compound, space group, method, modulus of rigidity (G) [GPa], Young modulus [GPa], Poisson's coefficient ν, volumetric mass density [g/cm³], bulk modulus B [GPa], universal anisotropy index A^U
tetragonal YNi₄In₈, "I4/mmm, no. 139", DFT-r2SCAN, 43.7, 114, 0.31, 8.57, 98.2, 0.13